Computed values

1. PbCd3Se2Te2 (Pm, #6), Se_i^{0}, relative to the pure elements, supercell of 32 atoms: HSE06 defect formation energy 0.8 eV
2. ScIn4GaN6 (Cm, #8), Sc_In^{0} (site 3 of 4), relative to the pure elements, supercell of 36 atoms: PET-OMat-S (machine-learned potential) defect formation energy -3.5 eV
3. CaTl3 (Pm-3m), neutral Tl-on-Ca antisite, 32-atom cell, Ca-rich: PET-MAD-S 1.6 (machine-learned potential) defect formation energy 2.0 eV
4. BaGa (R-3m, #166), Ba_i^{0}, 28-atom cell, Ba-rich growth conditions: r2SCAN+rVV10 defect formation energy 1.4 eV
5. TiPtSi (Pnma, #62), Ti_Si^{0}, relative to the pure elements, supercell of 24 atoms: MS-B86bl (remark: doubtful: it includes the strain energy of another functional's geometry) defect formation energy 2.5 eV
6. RbBiF6 (R-3), neutral F vacancy, 24-atom cell, from the pure elements: LDA (remark: doubtful: it includes the strain energy of another functional's geometry) defect formation energy 2.1 eV
7. Ti2Co (I4/mcm, #140), Ti_Co^{0}, 24-atom cell, Co-rich growth conditions: LDA (remark: doubtful: it includes the strain energy of another functional's geometry) defect formation energy 1.9 eV
8. In6P3As2Sb (P1, #1), P_As^{0} (site 1 of 2), relative to the pure elements, supercell of 36 atoms: HSE06 (remark: doubtful: it includes the strain energy of another functional's geometry) defect formation energy 0.1 eV
9. LaGeI (P-3m1, #164), O_i^{0}, relative to the pure elements, supercell of 24 atoms: rVV10 defect formation energy -4.4 eV
10. Cu2MnSiS4 (Pmn21), neutral Mn vacancy, 32-atom cell, from the pure elements: PBEsol defect formation energy 1.3 eV
11. InAl7N8 (Pm), neutral N vacancy (site 5 of 8), 32-atom cell, from the pure elements: r2SCAN+D3(BJ) defect formation energy 6.3 eV
12. Ca2Rh3P (R-3m, #166), Va_Rh^{0}, relative to the pure elements, supercell of 24 atoms: PET-MAD-S 1.6 (machine-learned potential) defect formation energy 1.3 eV